Computed values

gaseous NEt2 (name: diethylaminyl radical) was studied in ωB97M-V//ωB97X-D3(BJ) (remark: not checked against measurements), where its IP_vert equals 9.10 eV, its adiabatic IE with rearrangement upon ionization equals 5.09 eV, its vertical first electron affinity equals 0.47 eV and its anion vertical electron detachment energy (VEDE) equals 0.75 eV.
Within DFT (r2SCAN), amorphous gallium zinc oxide (Ga:Zn = 5:1) with self-trapped holes forming a peroxide defect of charge +2 (on atoms within a few Å of an O site at the top of the valence band, originally bonded to Zn at 1.89 Å, Ga at 1.90 Å, Zn at 1.95 Å) (remark: a learned potential made the glass; not checked against measurements, and a related check on crystals missed; one site in one model; the holes would rather be in the valence band) is found to have a transition level ε(0/2+) measured down from the CBM of 2.26 eV and a transition level ε(0/2+) measured from the VBM of -0.14 eV.
Within DFT (r2SCAN), an O atom (bonded to 1 In and 2 Ga; to 1 In, 2 Ga and 1 Zn without the defect; 3.42 Å from the defect) at an O vacancy (charge 0; the missing O was bonded to 2 In and 1 Ga; nearest metals Ga at 1.2 Å, In at 1.8 Å, In at 2.6 Å, Ga at 3.3 Å and Zn at 3.6 Å) in low-density non-crystalline InGaZnO4 (mass density 5.53 g/cm³) (remark: such values missed their lab check; a learned potential made the glass) is found to have a nuclear quadrupole coupling constant C_Q of ¹⁷O of 5.90 MHz and a quadrupolar asymmetry of 0.15.
perovskite PbTiO3 ((001) film at -1% biaxial strain, space group P4mm) was studied in r²SCAN+rVV10 (remark: not checked against measurements; functionals give different space groups), where its average Pb–ligand bond length equals 2.670 Å, its minimum Pb bond distance d_min equals 2.529 Å, its ECN of Pb equals 8.7, its largest deviation of Pb from its ideal lattice site equals 0.44 Å, its average Ti–ligand bond length equals 1.939 Å and its minimum Ti bond distance d_min equals 1.774 Å.